Simulation summary

## chalcopyrite MgSiAs2 in I-42d
r²SCAN with spin-orbit coupling results
valence-band-edge spin splitting calculated with r²SCAN: 0.000 meV
VBM k-linear spin-splitting strength (r2SCAN+SOC): 0.18 eV Å
Rashba character of the spin texture around the valence band maximum in r²SCAN: 0.00 %
uniaxial share of the spin texture around the valence band maximum, calculated with r2SCAN: 50 %
r²SCAN-calculated overall uniaxial share of spin polarisation at the valence band edge: 50 %